Relaxed structures from a DFT study of these cases:
- bis(ethylcyclopentadienyl)ruthenium adsorbed on amorphous Si3N4 with 4.3 F and 4.3 NH per nm²
- the reaction N-H* + Ru(EtCp)2 → N-Ru(EtCp)* + EtCpH (Ru(EtCp)2 = bis(ethylcyclopentadienyl)ruthenium) on amorphous Si3N4 with 4.3 F and 4.3 NH per nm²
- the reaction Ru(EtCp)2 → Ru(EtCp)* + EtCp* (opening one of the surface's Si-N bonds; Ru(EtCp)2 = bis(ethylcyclopentadienyl)ruthenium) on amorphous Si3N4 with 4.3 F and 4.3 NH per nm²

They can include metastable forms and reference structures, such as a clean host or a free molecule. Learned potentials proposed many of the starting structures, and made any amorphous part.

A slab (C14F5H36N41RuSi31), relaxed in r2SCAN+rVV10 with the first 39 atoms held:
128
Lattice="10.7284 0 0 0.5929 10.8538 0 0 0 30" pbc="T T F"
H 2.188 4.547 6
H 5.754 2.33 6.18
H 10.494 4.26 6.169
H 3.997 7.335 6.398
H 6.981 8.052 6.418
H 3.483 2.948 6.589
H 6.258 10.457 6.727
H 5.228 4.858 6.786
Si 1.007 4.578 6.898
H 1.956 8.568 7.009
H 10.335 1.802 7.178
N 3.734 6.919 7.282
Si 5.192 1.868 7.478
N 3.711 2.662 7.536
N 8.811 6.255 7.483
H 2.967 10.382 7.474
N 5.474 0.144 7.553
H 8.732 0.884 7.606
H 11.187 8.916 7.608
N 0.959 6.191 7.706
Si 7.428 7.49 7.714
N 8.138 0.096 7.828
Si 4.791 5.75 7.882
Si 2.231 7.385 7.867
N 10.335 8.554 8.019
N 1.193 3.546 8.276
Si 10.277 6.88 8.401
N 3.258 10.443 8.433
Si 10.619 2.415 8.501
N 6.178 6.616 8.522
Si 6.696 0.455 8.708
N 6.376 2.136 8.84
Si 2.89 3.427 8.774
Si 9.291 9.658 8.783
Si 8.696 4.95 8.914
N 7.897 8.588 8.904
N 9.094 3.269 8.985
N 3.942 4.813 9.137
N 2.371 7.853 9.543
Si 2.267 0.799 9.619
N 0.542 1.139 9.561
Si 3.483 9.264 9.639
Si 7.497 3.032 9.815
N 9.796 5.957 9.791
N 7.269 4.738 9.884
N 3.084 2.27 10.003
N 4.98 8.642 10.034
Si 6.639 8.916 10.036
Si 6.417 6.197 10.211
N 7.103 10.53 10.344
N 9.643 10.515 10.315
Si 3.922 5.099 10.827
N 3.426 10.566 10.812
Si 10.525 0.257 10.893
Si 1.955 7.073 11.11
N 7.058 7.576 11.064
N 5.006 6.295 11.24
N 2.294 5.342 11.282
N 7.791 2.445 11.417
Si 10.02 5.75 11.458
Si 8.423 10.334 11.517
Si 3.657 2.457 11.632
N 4.642 3.805 11.638
Si 4.689 7.948 11.644
N 0.954 9.679 11.621
N 11.094 7.057 11.743
N 10.496 4.108 11.832
N 3.024 7.998 12.149
N 4.746 1.271 12.22
Si 9.422 2.742 12.234
N 10.48 1.359 12.257
Si 1.429 4.244 12.346
Si 4.375 10.707 12.275
Si 10.63 8.568 12.438
N 8.946 8.859 12.375
Si 6.462 1.75 12.484
H 4.993 4.092 12.545
N 8.71 6.02 12.531
Si 7.917 7.505 12.502
N 2.209 2.711 12.571
N 5.273 9.273 12.627
N 7.386 0.394 12.892
Si 2.124 9.363 12.859
Si 1.269 1.399 13.209
H 8.628 5.399 13.325
N 2.918 10.844 13.311
H 5.496 9.144 13.611
F 6.308 2.814 13.661
F 8.977 3.041 13.735
H 7.853 10.72 13.746
F 1.401 4.937 13.786
F 7.025 7.527 13.826
N 0.854 8.783 13.881
H 0.963 8.074 14.592
F 0.804 1.782 14.673
H 8.968 9.202 15.161
H 9.034 0.716 15.525
H 4.061 1.33 15.613
H 6.752 1.458 15.749
C 4.73 0.499 15.776
C 6.157 0.563 15.847
H 3.922 9.619 15.973
C 4.936 9.989 15.966
C 6.127 9.215 16.146
C 8.705 9.688 16.11
C 7.262 10.091 16.065
H 6.173 8.147 16.298
C 9.663 10.849 16.345
H 10.691 10.496 16.411
H 8.838 8.921 16.879
H 8.82 0.525 17.268
Ru 5.99 10.683 17.74
H 7.659 7.846 18.603
H 4.53 2.226 19.166
C 4.905 1.229 19.337
H 8.99 9.92 19.27
C 6.278 0.852 19.444
H 7.126 1.517 19.372
C 4.115 0.05 19.489
H 3.631 10.853 19.455
C 8.041 8.012 19.612
H 8.997 7.497 19.708
C 5.595 9.804 19.693
C 6.942 10.292 19.667
H 5.299 8.776 19.836
C 8.193 9.501 19.893
H 7.344 7.546 20.311
H 8.517 9.642 20.931

A slab (C14F5H36N41RuSi31), relaxed in r2SCAN+rVV10 with the first 39 atoms held:
128
Lattice="10.7284 0 0 0.5929 10.8538 0 0 0 30" pbc="T T F"
H 2.188 4.547 6
H 5.754 2.33 6.18
H 10.494 4.26 6.169
H 3.997 7.335 6.398
H 6.981 8.052 6.418
H 3.483 2.948 6.589
H 6.258 10.457 6.727
H 5.228 4.858 6.786
Si 1.007 4.578 6.898
H 1.956 8.568 7.009
H 10.335 1.802 7.178
N 3.734 6.919 7.282
Si 5.192 1.868 7.478
N 3.711 2.662 7.536
N 8.811 6.255 7.483
H 2.967 10.382 7.474
N 5.474 0.144 7.553
H 8.732 0.884 7.606
H 11.187 8.916 7.608
N 0.959 6.191 7.706
Si 7.428 7.49 7.714
N 8.138 0.096 7.828
Si 4.791 5.75 7.882
Si 2.231 7.385 7.867
N 10.335 8.554 8.019
N 1.193 3.546 8.276
Si 10.277 6.88 8.401
N 3.258 10.443 8.433
Si 10.619 2.415 8.501
N 6.178 6.616 8.522
Si 6.696 0.455 8.708
N 6.376 2.136 8.84
Si 2.89 3.427 8.774
Si 9.291 9.658 8.783
Si 8.696 4.95 8.914
N 7.897 8.588 8.904
N 9.094 3.269 8.985
N 3.942 4.813 9.137
N 2.371 7.853 9.543
Si 2.271 0.802 9.617
N 0.547 1.141 9.559
Si 3.482 9.264 9.64
Si 7.494 3.032 9.817
N 9.793 5.96 9.792
N 7.269 4.739 9.885
N 3.088 2.273 10.006
N 4.981 8.645 10.034
Si 6.64 8.917 10.038
Si 6.419 6.199 10.212
N 7.106 10.532 10.346
N 9.647 10.522 10.307
Si 3.925 5.095 10.827
N 3.426 10.569 10.811
Si 10.529 0.258 10.888
Si 1.956 7.071 11.107
N 7.055 7.579 11.071
N 5.006 6.293 11.232
N 2.298 5.338 11.289
N 7.783 2.446 11.421
Si 10.014 5.754 11.46
Si 8.432 10.334 11.512
Si 3.657 2.457 11.639
N 4.645 3.805 11.65
Si 4.688 7.943 11.642
N 0.961 9.683 11.618
N 11.097 7.054 11.741
N 10.49 4.109 11.826
N 3.023 8 12.138
N 4.746 1.268 12.227
N 10.478 1.36 12.25
Si 9.419 2.743 12.232
Si 1.421 4.24 12.342
Si 4.374 10.705 12.271
Si 10.64 8.569 12.434
N 8.964 8.864 12.355
Si 6.464 1.741 12.488
N 8.705 6.029 12.536
Si 7.926 7.523 12.503
N 2.204 2.708 12.573
H 4.992 4.102 12.556
N 5.268 9.27 12.626
N 7.385 0.383 12.892
Si 2.129 9.361 12.857
Si 1.264 1.395 13.207
H 8.63 5.419 13.339
N 2.924 10.842 13.318
H 5.448 9.088 13.609
F 6.314 2.767 13.699
F 8.976 3.047 13.732
F 1.38 4.926 13.786
F 7.077 7.624 13.843
H 7.947 10.729 13.764
N 0.861 8.778 13.877
H 3.699 5.839 14.036
H 0.971 8.071 14.591
F 0.765 1.777 14.66
C 4.355 6.252 14.787
H 5.869 4.629 15.143
H 3.442 8.27 15.194
H 4.141 2.974 15.427
C 5.486 5.61 15.385
C 4.209 7.537 15.403
H 6.087 10.18 15.451
H 4.23 1.3 15.994
H 2.683 2.137 15.963
C 3.747 2.265 16.158
H 7.451 9.313 16.169
H 1.68 4.268 16.425
C 6.025 6.498 16.365
C 5.243 7.696 16.383
C 6.525 9.846 16.397
Ru 3.981 5.982 16.905
H 6.89 6.308 16.984
H 6.771 10.737 16.977
C 2.252 4.699 17.233
C 5.546 8.94 17.153
H 4.619 9.486 17.352
C 3.989 2.761 17.578
H 1.217 6.655 17.583
H 5.061 2.8 17.789
C 2.013 5.971 17.838
C 3.399 4.108 17.859
H 5.972 8.674 18.123
H 3.563 2.039 18.287
C 3.006 6.178 18.844
C 3.858 5.031 18.855
H 4.709 4.877 19.502
H 3.096 7.044 19.482

A slab (C14F5H36N41RuSi31), relaxed in r2SCAN+rVV10 with the first 39 atoms held:
128
Lattice="10.7284 0 0 0.5929 10.8538 0 0 0 30" pbc="T T F"
H 2.188 4.547 6
H 5.754 2.33 6.18
H 10.494 4.26 6.169
H 3.997 7.335 6.398
H 6.981 8.052 6.418
H 3.483 2.948 6.589
H 6.258 10.457 6.727
H 5.228 4.858 6.786
Si 1.007 4.578 6.898
H 1.956 8.568 7.009
H 10.335 1.802 7.178
N 3.734 6.919 7.282
Si 5.192 1.868 7.478
N 3.711 2.662 7.536
N 8.811 6.255 7.483
H 2.967 10.382 7.474
N 5.474 0.144 7.553
H 8.732 0.884 7.606
H 11.187 8.916 7.608
N 0.959 6.191 7.706
Si 7.428 7.49 7.714
N 8.138 0.096 7.828
Si 4.791 5.75 7.882
Si 2.231 7.385 7.867
N 10.335 8.554 8.019
N 1.193 3.546 8.276
Si 10.277 6.88 8.401
N 3.258 10.443 8.433
Si 10.619 2.415 8.501
N 6.178 6.616 8.522
Si 6.696 0.455 8.708
N 6.376 2.136 8.84
Si 2.89 3.427 8.774
Si 9.291 9.658 8.783
Si 8.696 4.95 8.914
N 7.897 8.588 8.904
N 9.094 3.269 8.985
N 3.942 4.813 9.137
N 2.371 7.853 9.543
Si 2.266 0.799 9.619
N 0.541 1.137 9.563
Si 3.483 9.263 9.638
Si 7.497 3.031 9.815
N 9.796 5.958 9.79
N 7.269 4.738 9.883
N 3.084 2.27 10.003
N 4.979 8.639 10.028
Si 6.638 8.917 10.036
Si 6.418 6.197 10.21
N 7.103 10.531 10.344
N 9.642 10.508 10.318
Si 3.922 5.1 10.826
N 3.425 10.566 10.812
Si 10.524 0.254 10.895
Si 1.955 7.076 11.112
N 7.058 7.576 11.063
N 5.007 6.294 11.239
N 2.295 5.344 11.284
N 7.794 2.442 11.415
Si 10.022 5.751 11.457
Si 8.421 10.329 11.521
Si 3.658 2.458 11.632
N 4.642 3.806 11.637
Si 4.691 7.947 11.64
N 0.955 9.679 11.628
N 11.095 7.058 11.746
N 10.5 4.107 11.824
N 3.027 8 12.15
N 4.747 1.273 12.224
Si 9.425 2.744 12.226
N 10.481 1.358 12.26
Si 1.429 4.244 12.344
Si 4.377 10.709 12.271
Si 10.629 8.568 12.447
N 8.944 8.855 12.385
Si 6.466 1.749 12.485
H 4.996 4.092 12.543
N 8.712 6.017 12.53
Si 7.916 7.5 12.502
N 2.209 2.711 12.571
N 5.276 9.276 12.612
N 7.377 0.388 12.894
Si 2.126 9.363 12.864
Si 1.273 1.399 13.209
H 8.621 5.389 13.316
N 2.926 10.843 13.317
H 5.578 9.167 13.575
F 6.319 2.823 13.654
F 8.982 3.054 13.726
F 1.397 4.934 13.785
F 7.007 7.503 13.815
H 7.886 10.732 13.765
N 0.856 8.786 13.887
H 0.964 8.087 14.608
F 0.805 1.78 14.674
H 9.087 0.787 15.163
H 3.922 0.324 15.812
H 5.522 8.663 15.802
C 4.965 0.055 15.896
C 6.089 9.579 15.878
C 6.061 0.961 16.047
H 8.205 8.845 16.016
C 7.513 9.675 16.006
C 7.282 0.207 16.115
H 5.984 2.035 16.092
C 8.676 0.75 16.179
H 8.214 2.867 16.207
H 9.306 0.045 16.729
C 8.77 2.138 16.798
H 9.808 2.469 16.832
H 8.363 2.14 17.811
Ru 6.572 10.508 17.781
H 9.589 9.038 18.249
C 9.811 9.146 19.312
H 8.956 0.429 19.429
H 4.547 9.115 19.36
H 10.892 9.211 19.436
C 4.855 0.303 19.533
H 3.997 0.956 19.482
H 7.081 8.232 19.537
C 5.426 9.732 19.466
C 6.772 9.265 19.559
C 6.217 0.712 19.668
H 6.569 1.73 19.745
C 7.64 10.399 19.685
H 9.476 8.237 19.816
C 9.124 10.381 19.88
H 9.336 10.451 20.954

A slab (C14F5H36N41RuSi31), relaxed in r2SCAN+rVV10 with the first 39 atoms held:
128
Lattice="10.7284 0 0 0.5929 10.8538 0 0 0 30" pbc="T T F"
H 2.188 4.547 6
H 5.754 2.33 6.18
H 10.494 4.26 6.169
H 3.997 7.335 6.398
H 6.981 8.052 6.418
H 3.483 2.948 6.589
H 6.258 10.457 6.727
H 5.228 4.858 6.786
Si 1.007 4.578 6.898
H 1.956 8.568 7.009
H 10.335 1.802 7.178
N 3.734 6.919 7.282
Si 5.192 1.868 7.478
N 3.711 2.662 7.536
N 8.811 6.255 7.483
H 2.967 10.382 7.474
N 5.474 0.144 7.553
H 8.732 0.884 7.606
H 11.187 8.916 7.608
N 0.959 6.191 7.706
Si 7.428 7.49 7.714
N 8.138 0.096 7.828
Si 4.791 5.75 7.882
Si 2.231 7.385 7.867
N 10.335 8.554 8.019
N 1.193 3.546 8.276
Si 10.277 6.88 8.401
N 3.258 10.443 8.433
Si 10.619 2.415 8.501
N 6.178 6.616 8.522
Si 6.696 0.455 8.708
N 6.376 2.136 8.84
Si 2.89 3.427 8.774
Si 9.291 9.658 8.783
Si 8.696 4.95 8.914
N 7.897 8.588 8.904
N 9.094 3.269 8.985
N 3.942 4.813 9.137
N 2.371 7.853 9.543
Si 2.268 0.8 9.616
N 0.544 1.139 9.56
Si 3.482 9.263 9.637
Si 7.495 3.033 9.817
N 9.794 5.958 9.792
N 7.268 4.739 9.882
N 3.086 2.271 10.004
N 4.98 8.642 10.03
Si 6.639 8.916 10.037
Si 6.418 6.198 10.211
N 7.103 10.531 10.346
N 9.642 10.517 10.313
Si 3.922 5.099 10.827
N 3.427 10.567 10.807
Si 10.526 0.255 10.891
Si 1.954 7.076 11.111
N 7.056 7.578 11.068
N 5.006 6.295 11.238
N 2.296 5.344 11.284
N 7.787 2.451 11.422
Si 10.017 5.753 11.46
Si 8.426 10.33 11.516
Si 3.658 2.46 11.635
N 4.646 3.807 11.643
Si 4.687 7.946 11.637
N 0.959 9.674 11.606
N 11.094 7.057 11.743
N 10.497 4.111 11.835
N 3.025 8.003 12.146
N 4.748 1.271 12.222
Si 9.425 2.744 12.235
N 10.483 1.359 12.255
Si 1.43 4.25 12.349
Si 4.375 10.71 12.263
Si 10.631 8.569 12.438
N 8.948 8.859 12.374
Si 6.467 1.749 12.489
N 8.705 6.021 12.534
Si 7.917 7.509 12.505
N 2.21 2.716 12.572
H 4.988 4.097 12.552
N 5.272 9.276 12.618
N 7.384 0.387 12.89
Si 2.122 9.372 12.856
Si 1.273 1.403 13.207
H 8.639 5.411 13.338
N 2.926 10.85 13.306
H 5.52 9.131 13.589
F 6.31 2.774 13.698
F 8.979 3.041 13.735
F 1.406 4.941 13.789
F 7.028 7.553 13.834
H 7.951 10.744 13.768
N 0.849 8.808 13.868
F 0.804 1.778 14.672
H 0.957 8.211 14.677
H 3.648 8.421 14.828
H 6.792 9.574 15.356
H 4.001 0.024 15.549
H 0.589 10.467 15.811
H 6.453 0.412 15.856
C 3.792 8.262 15.886
C 6.605 10.308 16.145
H 2.861 6.248 16.198
C 5.106 10.459 16.421
C 3.381 7.101 16.609
H 10.36 8.146 16.806
C 4.458 9.16 16.783
C 0.722 10.106 16.818
H 7.133 9.953 17.032
H 4.368 0.323 17.233
C 10.954 8.873 17.341
Ru 2.41 8.867 17.469
H 1.325 0.877 17.779
C 1.427 10.772 17.863
C 3.803 7.266 17.963
C 4.468 8.527 18.069
C 0.624 8.784 18.709
H 3.65 6.56 18.765
H 4.902 8.941 18.967
C 1.377 9.958 19.04
H 11.131 7.972 19.386
H 2.212 0.079 20.273
C 1.908 10.317 20.39
H 10.701 1.136 20.729
H 2.218 9.407 20.912
C 0.277 0.213 21.227
H 10.704 10.458 21.371
H 0.675 0.472 22.21

A slab (C14F5H36N41RuSi31), relaxed in r2SCAN+rVV10 with the first 39 atoms held:
128
Lattice="10.7284 0 0 0.5929 10.8538 0 0 0 30" pbc="T T F"
H 2.188 4.547 6
H 5.754 2.33 6.18
H 10.494 4.26 6.169
H 3.997 7.335 6.398
H 6.981 8.052 6.418
H 3.483 2.948 6.589
H 6.258 10.457 6.727
H 5.228 4.858 6.786
Si 1.007 4.578 6.898
H 1.956 8.568 7.009
H 10.335 1.802 7.178
N 3.734 6.919 7.282
Si 5.192 1.868 7.478
N 3.711 2.662 7.536
N 8.811 6.255 7.483
H 2.967 10.382 7.474
N 5.474 0.144 7.553
H 8.732 0.884 7.606
H 11.187 8.916 7.608
N 0.959 6.191 7.706
Si 7.428 7.49 7.714
N 8.138 0.096 7.828
Si 4.791 5.75 7.882
Si 2.231 7.385 7.867
N 10.335 8.554 8.019
N 1.193 3.546 8.276
Si 10.277 6.88 8.401
N 3.258 10.443 8.433
Si 10.619 2.415 8.501
N 6.178 6.616 8.522
Si 6.696 0.455 8.708
N 6.376 2.136 8.84
Si 2.89 3.427 8.774
Si 9.291 9.658 8.783
Si 8.696 4.95 8.914
N 7.897 8.588 8.904
N 9.094 3.269 8.985
N 3.942 4.813 9.137
N 2.371 7.853 9.543
Si 2.27 0.801 9.617
N 0.546 1.142 9.561
Si 3.481 9.263 9.638
Si 7.495 3.032 9.815
N 9.79 5.963 9.791
N 7.27 4.739 9.885
N 3.089 2.272 10.005
N 4.98 8.644 10.032
Si 6.639 8.918 10.037
Si 6.418 6.198 10.213
N 7.108 10.532 10.345
N 9.65 10.518 10.307
Si 3.927 5.089 10.831
N 3.423 10.566 10.81
Si 10.531 0.256 10.891
Si 1.957 7.068 11.109
N 7.052 7.581 11.073
N 5.005 6.293 11.236
N 2.297 5.336 11.287
N 7.784 2.441 11.415
Si 10.012 5.752 11.456
Si 8.435 10.328 11.508
Si 3.656 2.46 11.639
Si 4.688 7.943 11.637
N 0.966 9.678 11.614
N 4.648 3.804 11.657
N 11.097 7.051 11.74
N 10.482 4.101 11.803
N 3.026 7.992 12.148
N 4.743 1.265 12.218
Si 9.417 2.739 12.226
N 10.477 1.355 12.258
Si 1.411 4.238 12.33
Si 4.37 10.707 12.268
Si 10.643 8.566 12.432
N 8.967 8.861 12.355
Si 6.462 1.737 12.48
N 8.705 6.028 12.538
Si 7.93 7.523 12.501
N 2.199 2.712 12.568
H 4.942 4.101 12.587
N 5.264 9.271 12.623
N 7.378 0.373 12.882
Si 2.129 9.361 12.861
Si 1.267 1.399 13.213
H 8.627 5.404 13.33
N 2.924 10.843 13.317
H 5.497 9.119 13.597
F 6.327 2.743 13.696
F 8.98 3.052 13.727
F 1.309 4.94 13.763
F 7.074 7.629 13.847
H 7.992 10.753 13.77
N 0.859 8.782 13.875
H 3.651 5.803 14.12
H 0.961 8.087 14.601
F 0.797 1.785 14.673
H 6.29 5.788 14.684
C 4.147 5.161 14.834
C 5.545 5.159 15.141
H 8.405 5.148 15.627
H 2.468 3.93 15.666
C 3.516 4.182 15.665
H 1.197 6.375 16.037
H 7.472 2.907 16.134
C 5.788 4.185 16.158
C 4.527 3.587 16.476
H 3.22 8.384 16.642
C 7.116 3.773 16.706
C 8.178 4.863 16.657
H 0.853 7.984 16.717
Ru 4.428 5.721 16.917
H 10.427 6.674 16.933
C 0.763 6.909 16.888
H 9.11 4.517 17.106
H 4.373 2.806 17.205
H 7.842 5.758 17.185
H 5.829 8.264 17.297
C 3.657 7.714 17.367
H 6.982 3.431 17.737
C 5.042 7.654 17.714
C 1.47 6.511 18.176
C 2.947 6.75 18.154
H 1.289 5.453 18.39
C 5.199 6.658 18.725
C 3.91 6.102 18.993
H 1.034 7.071 19.013
H 6.122 6.383 19.21
H 3.689 5.331 19.715

A slab (C14F5H36N41RuSi31), relaxed in r2SCAN+rVV10 with the first 39 atoms held:
128
Lattice="10.7284 0 0 0.5929 10.8538 0 0 0 30" pbc="T T F"
H 2.188 4.547 6
H 5.754 2.33 6.18
H 10.494 4.26 6.169
H 3.997 7.335 6.398
H 6.981 8.052 6.418
H 3.483 2.948 6.589
H 6.258 10.457 6.727
H 5.228 4.858 6.786
Si 1.007 4.578 6.898
H 1.956 8.568 7.009
H 10.335 1.802 7.178
N 3.734 6.919 7.282
Si 5.192 1.868 7.478
N 3.711 2.662 7.536
N 8.811 6.255 7.483
H 2.967 10.382 7.474
N 5.474 0.144 7.553
H 8.732 0.884 7.606
H 11.187 8.916 7.608
N 0.959 6.191 7.706
Si 7.428 7.49 7.714
N 8.138 0.096 7.828
Si 4.791 5.75 7.882
Si 2.231 7.385 7.867
N 10.335 8.554 8.019
N 1.193 3.546 8.276
Si 10.277 6.88 8.401
N 3.258 10.443 8.433
Si 10.619 2.415 8.501
N 6.178 6.616 8.522
Si 6.696 0.455 8.708
N 6.376 2.136 8.84
Si 2.89 3.427 8.774
Si 9.291 9.658 8.783
Si 8.696 4.95 8.914
N 7.897 8.588 8.904
N 9.094 3.269 8.985
N 3.942 4.813 9.137
N 2.371 7.853 9.543
Si 2.262 0.797 9.62
N 0.538 1.138 9.57
Si 3.484 9.263 9.638
Si 7.494 3.033 9.818
N 9.791 5.96 9.79
N 7.27 4.74 9.884
N 3.089 2.264 9.996
N 4.983 8.647 10.036
Si 6.643 8.918 10.04
Si 6.422 6.201 10.213
N 7.11 10.531 10.348
N 9.651 10.497 10.323
Si 3.929 5.095 10.827
N 3.408 10.56 10.815
Si 10.518 0.267 10.913
Si 1.959 7.064 11.098
N 7.061 7.581 11.075
N 5.009 6.295 11.238
N 2.298 5.338 11.273
N 7.782 2.449 11.42
Si 10.012 5.753 11.456
Si 8.427 10.323 11.527
Si 3.657 2.457 11.626
N 4.649 3.802 11.639
Si 4.691 7.946 11.641
N 11.097 7.058 11.72
N 0.929 9.707 11.706
N 10.494 4.116 11.826
N 3.023 7.995 12.132
N 4.739 1.265 12.215
Si 9.415 2.759 12.234
N 10.47 1.376 12.266
Si 1.429 4.244 12.338
Si 4.362 10.709 12.275
Si 10.626 8.544 12.45
N 8.952 8.856 12.399
Si 6.456 1.746 12.488
N 2.207 2.712 12.55
N 8.71 6.024 12.541
Si 7.913 7.508 12.522
H 4.986 4.086 12.553
N 5.254 9.272 12.634
N 7.364 0.379 12.891
Si 2.138 9.345 12.879
Si 1.267 1.414 13.217
N 2.907 10.848 13.317
H 8.658 5.419 13.35
H 5.474 9.128 13.615
F 6.302 2.776 13.688
F 8.964 3.067 13.729
F 1.402 4.957 13.767
F 7.02 7.554 13.842
H 7.958 10.769 13.788
N 0.925 8.557 13.904
H 1.193 7.612 14.175
F 0.829 1.895 14.655
H 9.205 0.762 14.797
H 3.182 8.884 15.179
H 8.471 9.261 15.271
H 4.679 10.73 15.26
C 9.292 0.127 15.663
Ru 0.559 9.376 15.922
C 9.182 9.759 15.917
H 1.622 6.808 15.966
H 5.843 9.656 16.074
C 2.761 8.755 16.171
C 5.254 10.573 16.176
H 5.354 0.557 16.285
C 1.963 7.629 16.589
C 10.148 0.369 16.791
H 0.089 1.209 16.894
C 9.611 9.269 17.196
C 3.4 9.286 17.329
H 3.122 0.544 17.424
C 4.307 10.474 17.373
H 9.276 8.352 17.66
C 10.547 10.195 17.77
C 2.136 7.506 17.987
H 4.888 10.438 18.299
C 3.006 8.509 18.427
H 1.656 6.764 18.611
C 11.06 10.203 19.169
H 1.332 10.643 19.188
H 3.277 8.705 19.456
H 11.169 9.178 19.528
H 9.433 1.168 19.766
C 9.532 0.132 20.095
H 9.126 10.545 20.102
H 9.909 0.135 21.119

A slab (C7F5H26N41RuSi31), relaxed in r2SCAN+rVV10 with the first 39 atoms held:
111
Lattice="10.7284 0 0 0.5929 10.8538 0 0 0 30" pbc="T T F"
H 2.188 4.547 6
H 5.754 2.33 6.18
H 10.494 4.26 6.169
H 3.997 7.335 6.398
H 6.981 8.052 6.418
H 3.483 2.948 6.589
H 6.258 10.457 6.727
H 5.228 4.858 6.786
Si 1.007 4.578 6.898
H 1.956 8.568 7.009
H 10.335 1.802 7.178
N 3.734 6.919 7.282
Si 5.192 1.868 7.478
N 3.711 2.662 7.536
N 8.811 6.255 7.483
H 2.967 10.382 7.474
N 5.474 0.144 7.553
H 8.732 0.884 7.606
H 11.187 8.916 7.608
N 0.959 6.191 7.706
Si 7.428 7.49 7.714
N 8.138 0.096 7.828
Si 4.791 5.75 7.882
Si 2.231 7.385 7.867
N 10.335 8.554 8.019
N 1.193 3.546 8.276
Si 10.277 6.88 8.401
N 3.258 10.443 8.433
Si 10.619 2.415 8.501
N 6.178 6.616 8.522
Si 6.696 0.455 8.708
N 6.376 2.136 8.84
Si 2.89 3.427 8.774
Si 9.291 9.658 8.783
Si 8.696 4.95 8.914
N 7.897 8.588 8.904
N 9.094 3.269 8.985
N 3.942 4.813 9.137
N 2.371 7.853 9.543
Si 2.27 0.802 9.615
N 0.546 1.143 9.557
Si 3.479 9.263 9.639
Si 7.496 3.032 9.816
N 9.793 5.958 9.793
N 7.268 4.738 9.883
N 3.09 2.27 10.002
N 4.979 8.644 10.035
Si 6.639 8.916 10.038
Si 6.419 6.198 10.212
N 7.103 10.531 10.347
N 9.642 10.524 10.308
Si 3.922 5.097 10.828
N 3.428 10.571 10.809
Si 10.531 0.251 10.882
Si 1.952 7.071 11.11
N 7.06 7.577 11.068
N 5.006 6.294 11.239
N 2.294 5.339 11.284
N 7.785 2.448 11.423
Si 10.016 5.753 11.462
Si 8.43 10.333 11.513
Si 3.657 2.456 11.633
N 4.645 3.804 11.644
Si 4.679 7.944 11.638
N 0.971 9.667 11.579
N 11.094 7.056 11.743
N 10.492 4.108 11.836
N 3.02 7.997 12.146
N 4.746 1.268 12.225
Si 9.423 2.739 12.235
N 10.48 1.352 12.252
Si 1.427 4.244 12.349
Si 4.37 10.708 12.267
Si 10.641 8.572 12.439
N 8.956 8.865 12.371
Si 6.463 1.749 12.487
N 8.696 6.018 12.531
Si 7.926 7.515 12.501
N 2.206 2.707 12.565
H 4.985 4.095 12.554
N 5.267 9.271 12.623
N 7.384 0.388 12.891
Si 2.115 9.359 12.858
Si 1.267 1.398 13.205
N 2.922 10.841 13.316
H 8.684 5.447 13.366
H 5.474 9.114 13.602
F 6.311 2.772 13.699
F 8.983 3.022 13.741
F 1.399 4.921 13.791
F 7.039 7.579 13.836
H 7.945 10.726 13.757
N 0.859 8.76 13.885
F 0.8 1.792 14.668
H 10.135 6.474 15.388
H 8.299 9.071 15.523
H 8.67 0.781 15.627
Ru 11.082 9.456 15.632
H 8.4 6.64 15.72
C 9.36 6.348 16.149
C 9.087 9.442 16.164
C 9.58 10.795 16.231
H 9.302 5.289 16.404
C 9.838 8.645 17.112
C 10.608 10.835 17.222
C 9.688 7.183 17.383
H 10.622 0.842 17.455
H 10.616 6.825 17.838
C 10.759 9.53 17.764
H 8.903 7.049 18.138
H 0.766 9.229 18.494
